{"formula": "gaseous Ir(PH3)", "case": "name: (phosphine)iridium", "xc": "G0W0@ωB97X-D3(BJ)//ωB97X-D3(BJ)", "remark": "not checked against measurements", "IE of occupied level 7, numbered from the top with degenerate levels merged [eV]": 14.2, "IE of occupied level 8, numbered from the top with degenerate levels merged [eV]": 21.4}